Sr₂ZrSnO₆ [I4/m, No. 87], Pb_Sr center, 1 in every 6 substituted; GGA-PBEsol; lattice parameter a: 5.724 angstrom; lattice constant c: 8.265 angstrom; average nearest-neighbor distance at the 8-coordinate dopant site: 2.749 angstrom; ΔV/V (per-atom volumes): 0.240 %
(101̄0) W₂MoN₃ surface [P6̄2m, No. 189], 12.9 Å thick film; GGA-PBE (remark: doubtful); near-Fermi-level density of states (DOS, window half-width ≈ 0.2 eV): 0.601 states/eV per atom
epsilon-In₂S₃, P_S center, 1 in every 18 substituted; GGA-PBE; total magnetic moment per cell: 1.002 Bohr magnetons; maximum local spin moment: 0.234 Bohr magnetons
zinc-blende BP [F-43m], (110) surface, 12.8 Å film; r2SCAN+D3(BJ) (remark: doubtful: it includes the strain energy of another functional's geometry); surface energy γ: 2.37 J/m^2